Simulation summary

Calculations on an H atom (of a hydroxyl; nearest O at 0.974 and 2.09 Å; its O has Zn at 2.16 Å (which has 6 O), In at 2.19 Å (5 O), Zn at 2.28 Å (5 O)) at interstitial H (charge -1; as a hydroxyl; nearest metals Zn at 2.5 Å, Zn at 2.5 Å, Zn at 2.6 Å, In at 2.7 Å and In at 2.7 Å) in amorphous In-Ga-Zn oxide (In:Ga:Zn = 2:1:3) with DFT (r2SCAN) (remark: such values missed their lab check, which had only other elements; a learned potential made the glass; metals trap two of the electrons, and in HSE06 such forms are almost never as stable as charge +1; includes a lasting rearrangement of the glass) yield a ²H quadrupole coupling constant C_Q of 0.270 MHz and an electric-field-gradient (EFG) asymmetry η of 0.04. Calculations on the reaction Co(Me-amd)2(g) + 4 SiH2I2(g) → CoSi2(s) + 2 CH3NC(CH3)NCH2(g) + 2 SiI4(g) + 5 H2(g) (Me-amd: N,N'-dimethylacetamidinate) with RPBE//rev-vdW-DF2 (remark: this method missed its lab check, putting depositions too far uphill) yield an electronic reaction energy ΔEr of 0.33 eV, a reaction free energy at 200 °C with each gas at 1 bar of -1.92 eV, a reaction free energy at 300 °C with each gas at 1 bar of -2.30 eV and a reaction free energy at 400 °C with each gas at 1 bar of -2.69 eV.